Simulation summary

crystal & space group & case & method & remark & result \\
\hline
N_O in low-density a-InGaZnO$_{4}$ (5.24 g/cm³) & - & at an O site originally bonded to Ga at 1.86 Å, Ga at 1.90 Å, Zn at 2.03 Å, Zn at 2.27 Å, Fermi level at the conduction band minimum, against ½N2 and ½O2 & DD-PBE0 & a learned potential made the glass; not checked against measurements, and a related check on crystals missed; one site in one model; includes a lasting rearrangement of the glass & formation energy (charge +1) 6.84 eV \\
amorphous Ga2O3 & - & one He atom, at one cell's bottleneck, in a ring of 5 Ga and 5 O atoms, centred 1.7 Å from the nearest atom of the undisturbed glass, closest contact He to O 1.98 Å & transition-state theory on r²SCAN+rVV10 & not checked against measurements; a learned potential made the glass; uncertain by an order of magnitude or more; a real film may be far more permeable & log10 of the permeability in mol/(m s Pa) (that cell's, dilute gas, 25 °C) -34.4; log10 of the permeability in mol/(m s Pa) (that cell's, dilute gas, 200 °C) -26.6; log10 of the permeability in mol/(m s Pa) (that cell's, dilute gas, 400 °C) -22.7 \\
amorphous In-Ga-Zn oxide (In:Ga:Zn = 2:3:1) & - & Zn atom (neighbours O at 1.93, 1.95, 1.95 and 2.29 Å; H at 1.75 Å; nearest metal Ga at 2.88 Å; 1.75 Å from the defect) at interstitial H (charge 0; as H on metal; nearest metals Zn at 1.8 Å, Ga at 2.2 Å, In at 2.5 Å, Ga at 3.2 Å and Ga at 3.4 Å) & r²SCAN & a learned potential made the glass; the structure isn't a minimum in HSE06; this form is never the stable one in HSE06 & net s spin on the atom (in its PAW sphere) -0.008 electrons; net p spin on the atom (in its PAW sphere) 0.002 electrons; net d spin on the atom (in its PAW sphere) 0.048 electrons \\
normal-density SiO$_{2}$ continuous random network generated by bond switching & - & one CH4 molecule, at one cell's lowest site, centred 2.83 Å from the nearest atom of the undisturbed glass, closest contact H to O 2.39 Å & rev-vdW-DF2 on r²SCAN+rVV10 geometries & not checked against measurements; the glass is a bond-switching model & solution energy (from the free gas, negative if bound) -0.14 eV \\
aqueous cleavage of the Si-C bond of Si(OH)3-C2H5 (a cluster model of a low-k film, as made or after a plasma) by OH⁻ & - & 3 further explicit waters, etchant at 1 mol/L, associative path & PBE0-D3(BJ)/SMD//B3LYP-D4 & this method missed its lab check & Gibbs energy of the reactant complex relative to the separated reactants (25 °C) -4.2 kJ/mol; Gibbs energy of the first transition state relative to the separated reactants (Si-O forms, 25 °C) 55.5 kJ/mol; Gibbs energy of the intermediate relative to the separated reactants (adduct, 25 °C) 45.4 kJ/mol; Gibbs energy of the second transition state relative to the separated reactants (Si-C breaks and H transfer, 25 °C) 135.7 kJ/mol; Gibbs energy of the product complex relative to the separated reactants (25 °C) -95.2 kJ/mol \\
c-elemental silicon & - & Pd$_\text{Si}$, net spin 1 μB at charge +1 and 0 μB at charge 0 & HSE06 + one-dimensional multiphonon theory & the spin is unsure; the carrier changes its orbital on the way; from an extrapolated curve; such values missed their lab check badly, and real capture can be far faster & direct multiphonon capture cross-section at 300 K (hole capture at charge 0) 3.3e-15 cm²; direct multiphonon capture cross-section at 150 K (hole capture at charge 0) 1.7e-15 cm²; direct multiphonon capture cross-section at 450 K (hole capture at charge 0) 4.2e-15 cm²; direct multiphonon capture coefficient at 300 K (hole capture at charge 0) 5.2e-08 cm³/s; activation energy of the capture cross-section near 300 K (hole capture at charge 0) 0.02 eV \\
clean NiAl(110) & - & surface Al atom (bonded to 6 Ni and 3 Al, and to S of the adsorbate; 0.1 Å above the adsorbate-free surface's top heavy atom) beside intact adsorbed COS, coverage 1.08 per nm² & r²SCAN ΔSCF on r²SCAN+rVV10 geometries & its lab check passed, but had no case like this; at best metastable, as a reacted form is lower & core-level Al 2p3/2 binding-energy shift (relative to the substrate's own line) 0.25 eV; initial-state part of the Al 2p3/2 shift (relative to the substrate's own line) 0.36 eV; final-state (screening) part of the Al 2p3/2 shift (relative to the substrate's own line) -0.11 eV \\
reaction IrCp(CO)2* → IrCp(CO)* + CO* on Al/Ir-terminated IrAl(110) & - & - & harmonic transition-state theory on rev-vdW-DF2 & this method missed its lab check on barriers & log10 of the forward rate constant in s⁻¹ (200 °C) 9.9; log10 of the forward rate constant in s⁻¹ (300 °C) 10.4; log10 of the forward rate constant in s⁻¹ (400 °C) 10.8; log10 of the backward rate constant in s⁻¹ (300 °C, per site at unit coverages) 4.0; log10 of the reaction probability per collision from the gas (300 °C) 0.0 \\
interfacial hydrogen interstitial in coincidence-matched CoSi$_{2}$(111)/Ti(0001) with the CoSi$_{2}$ slab terminated by Si & - & most stable site, one solute atom per 0.86 nm², matched at 7:12 surface cells, rotated by 10.9°, Ti strained by -2.2% and -2.2% & r²SCAN & an idealized interface, with no sites tried inside the Ti; the partner has distorted; the host has moments that may be an artifact; the interface was relaxed in a higher electronic state & shortest H-Ti distance from the solute 1.86 Å; Hirshfeld magnetic moment of the H solute 0.00 μB; Voronoi volume of the H solute 10.1 Å³ \\
an extra Cl atom in amorphous Ta36Si14N50 & - & in one cell, at the highest saddle of the easiest endless path, with nearby atoms Ta 2.25, N 2.30, Ta 2.31, Ta 2.45, N 2.53, Ta 2.79 Å away & r²SCAN & a learned potential made the glass & Bader charge of Cl -0.69 e; rough partial volume of Cl 25.9 Å³; largest displacement of a host atom (one of N) 1.17 Å \\
gaseous B2Cl4 & - & name: diboron tetrachloride & PBE0-D3(BJ)//ωB97X-D3(BJ) & not checked against measurements & vertical electron affinity 0.43 eV; anion vertical detachment energy 2.37 eV \\
Mo/W(110) (single adatom) & - & - & transition-state theory on PBEsol with r²SCAN+rVV10's prefactor & the same calculation in r2SCAN+rVV10 missed its lab check on barriers & rate per path of hopping in the easiest direction (25 °C) 0.035 s⁻¹; rate per path of hopping in the easiest direction (100 °C) 20 s⁻¹; rate per path of hopping in the easiest direction (250 °C) 29000 s⁻¹; rate per path of hopping in the easiest direction (400 °C) 1.6e+06 s⁻¹ \\
aluminium nitride & P6$_{3}$mc & Si solute atom at an N lattice site near the I2 SF on (0001), charge -1 & r²SCAN & not checked against measurements & segregation energy (on the site nearest the fault plane, negative if bound, from the side of the polar fault on which the guest's energy is lower) -0.032 eV; segregation energy (on the lowest site near the fault, negative if bound, from the side of the polar fault on which the guest's energy is lower) -0.194 eV \\
non-crystalline In–Ga–Zn oxide with [In]:[Ga]:[Zn] = 10:1:1 & - & defect-free, quenched sample 1 & r²SCAN ΔSCF & such values missed their lab check; a learned potential made the glass & change in the mean binding-energy difference O 1s less In 3d (relative to crystalline In2O3) -0.03 eV; change in the mean binding-energy difference O 1s less Ga 2p (relative to crystalline β-Ga2O3) -0.48 eV; change in the mean binding-energy difference O 1s less Zn 2p (relative to crystalline ZnO) -0.57 eV \\
In at the coincidence boundary between Mo (001) and TiN (001) & - & one solute atom per 0.79 nm², matched at 8:9 surface cells, rotated by 45°, TiN strained by -0.7% and -0.7% & RPBE & the same calculation in r2SCAN missed its lab check; an idealized interface, with no sites tried inside the TiN & Rice-Wang change in the work of separation per solute atom (negative if embrittling) (solute on the Mo fracture surface) -1.40 eV \\
dissociation of adsorbed SiHOC(CH$_{3}$)(CHC(CH$_{3}$)(O)) into acac* and SiH* on Cu(111) & - & acac: acetylacetonate & optB88-vdW//rev-vdW-DF2 & not checked against measurements & reaction energy (each species adsorbed separately) 0.59 eV \\
shorted metal-ferroelectric-metal structure of Pca2_1 Hf$_{0.5}$Zr$_{0.5}$O$_{2}$(001) with W(110) as top and bottom electrodes & - & 8 cation planes thick, ordered alloy, bcc W strained to fit the film, abrupt single-domain model, polarization counted from cubic fluorite, with 1 O added for each outermost cation at its top interface, at the top electrode & PBEsol with a finer k-mesh on r²SCAN+rVV10 geometries & the same calculation in r2SCAN+rVV10 missed its lab check; includes any change in the interface's bonding & change in the electron barrier on polarization switching (pointing away from the electrode minus toward it) 0.60 eV \\
CH2 adsorbed on Ru(0001), with a full layer of H in fcc hollows & - & coverage 0.99 per nm², intact & r²SCAN+rVV10 & a bond of the surface opens & shortest bond from adsorbate C to surface Ru 2.32 Å; shortest bond from adsorbate C to surface H 1.10 Å; largest change in C-H bond length on adsorption 0.026 Å \\
gaseous GaH(NH2) & - & name: amidohydridogallium & ωB97M-V//ωB97X-D3(BJ) & not checked against measurements & vertical ionization energy 7.97 eV; adiabatic ionization energy 6.75 eV; vertical electron affinity 0.75 eV; adiabatic electron affinity 1.22 eV; anion vertical detachment energy 1.56 eV \\
chlorine-assisted abstraction BH$_{3}$* + Cl* → BH$_{2}$* + HCl* on Mo(110) precovered with 5.3 Cl per nm² & - & 1.12 nm² cell & rev-vdW-DF2 & not checked against measurements; the layer rearranges into a higher form than its reference, and a lower one may exist; an adsorbed state may be short-lived & reaction energy (each species adsorbed separately) 1.60 eV \\
gaseous ZrF(OH)2⁻ & - & singlet, anion of: fluorodihydroxozirconium & ωB97X-D3(BJ) & - & Zr-F distance 1.962 Å; shortest Zr-O distance (center to ligand) 1.979 Å; longest Zr-O distance (center to ligand) 1.992 Å; smallest F-Zr-O angle 117 degrees; largest F-Zr-O angle 120 degrees; O-Zr-O angle 122 degrees \\
clean TiN(100) & - & surface Ti atom (bonded to 5 N, and to C of the adsorbate; level with the adsorbate-free surface's top heavy atom; one of 2 alike) beside intact adsorbed thiophene, coverage 0.86 per nm² & r²SCAN on r²SCAN+rVV10 geometries & - & Bader charge of Ti (ground state) 1.90 e; Bader charge of Ti (with the core hole, counting its charge) 1.52 e \\
additional H atom in a-Pd$_{78}$Cu$_{6}$Si$_{16}$ & - & mean over cells, most stable site half filled in equilibrium with ideal H2 gas & r²SCAN & this method missed its lab check on diffusion barriers; leaves out a cell whose lowest site has an imaginary mode; a learned potential made the glass & log10 of the gas pressure in bar (25 °C) -3.0; log10 of the gas pressure in bar (100 °C) -1.1; log10 of the gas pressure in bar (400 °C) 2.3 \\
isolated system of one neutral sodium atom and one neutral rhodium atom & - & lowest electronic state found, relative to the separate atoms & scalar-relativistic CCSD(T) & not checked against measurements & interaction energy (0.25 Å apart) 5641.9 eV; interaction energy (0.3 Å apart) 3678.9 eV; interaction energy (0.35 Å apart) 2534.3 eV; interaction energy (0.4 Å apart) 1821.1 eV; interaction energy (0.45 Å apart) 1327.6 eV; interaction energy (0.5 Å apart) 967.8 eV \\
sapphire (aluminum(III) oxide) & - & Ce$_\text{Al}$ & r²SCAN with HSE06 band edges & not checked against measurements & zero phonon line (hole capture at charge 0) 4.24 eV; relaxation energy (hole capture at charge 0) 0.99 eV; mean phonon energy (hole capture at charge 0) 89 meV; lower bound on the Huang Rhys factor (hole capture at charge 0) 11.2; classical barrier to nonradiative capture (hole capture at charge 0) 2.64 eV; emission width at 300 K (hole capture at charge 0) 0.72 eV \\
V_O + 2 F near the amorphous SiO$_{2}$/amorphous InGaZnO$_{4}$ interface, model 2 & - & 0.5 Å into the amorphous InGaZnO4 from interface 1 & r²SCAN & one site in one model; shallow levels aren't counted & stable charge across the gap of amorphous InGaZnO4 0.00 e \\
non-crystalline HfO$_{2}$ with 6.7 surface OH groups per square nanometer & - & reaction O-H* + HfCp(NMe2)3 → O-Hf(C5H5)(NMe2)2* + HNMe2 (HfCp(NMe2)3 = (cyclopentadienyl)tris(dimethylamido)hafnium) at a full inhibitor layer of butanethiol (bound by BuSH + OH* → C4H9S* + H2O; 3.3 per nm²), less one molecule per cell,, 1.19 nm² cell & optB88-vdW//r²SCAN+rVV10 & not checked against measurements; an unconfirmed saddle; one patch of a glass that a learned potential made & transition-state energy (relative to the separated reactants) -0.91 eV; activation barrier (from the adsorbed state) 0.17 eV; shift of the transition-state energy by the inhibitor (inhibited less uninhibited surface, each at its best site) 0.82 eV \\
wurtzite ZnO(0001) film sandwiched between Si-terminated NiSi$_{2}$(111) electrodes under short-circuit conditions & - & 8 cation planes thick, fluorite-type NiSi2 strained to fit the film, abrupt single-domain model, planes counted from the interface that the polarization points away from & r²SCAN+rVV10 & not checked against measurements & out-of-plane polar cation-anion offset in cation plane 7 0.64 Å; out-of-plane polar cation-anion offset in cation plane 8 0.70 Å \\
amorphous In-Ga-Zn oxide (In:Ga:Zn = 3:1:2) & - & Ga atom (with a share of the trapped electrons; neighbours O at 1.85, 1.88 and 1.91 Å; nearest metal Zn at 2.72 Å; 1.71 Å from the defect) at an O vacancy (charge 0; the missing O was bonded to 1 In, 1 Ga and 2 Zn; nearest metals Ga at 1.7 Å, Zn at 1.8 Å, Zn at 1.9 Å, In at 2.6 Å and Ga at 3.3 Å) & r²SCAN & such values missed their lab check; a learned potential made the glass & quadrupole coupling C_Q of ⁷¹Ga 10.8 MHz; field-gradient asymmetry η 0.46 \\
gas-phase dissociative electron attachment e⁻ + Si(nPr)Cl3 → SiCl3⁻ + nPr & - & - & B2GP-PLYP-D3(BJ)//ωB97X-D3(BJ) & not checked against measurements & thermochemical threshold energy at 0 K 0.99 eV \\
SiCH3 adsorbed on the mixed cobalt/silicon-terminated (100) face of CoSi already covered with 7.7 oxygen atoms per square nanometer & - & 1.17 nm² cell & rev-vdW-DF2 & the surface itself rearranges; the layer rearranges into a lower form than its reference & shortest bond from adsorbate Si to surface Co 2.21 Å; shortest bond from adsorbate Si to surface Si 2.30 Å; C-H bond length within the adsorbate 1.10 Å; C-Si bond length within the adsorbate 1.86 Å \\
zinc-blende GaAs & F-43m & Cl on As's site, in its lowest form at each charge & r²SCAN & - & relaxation volume (charge 0) 2.2 Å³; slope of the formation energy with tensile biaxial strain in the (001) plane (charge 0, minimum over orientations) -79 meV/%; slope of the formation energy with tensile biaxial strain in the (001) plane (charge 0, maximum over orientations) 124 meV/%; slope of the formation energy with tensile strain under uniaxial stress along [110] (charge 0, minimum over orientations) -39 meV/%; slope of the formation energy with tensile strain under uniaxial stress along [110] (charge 0, maximum over orientations) 119 meV/% \\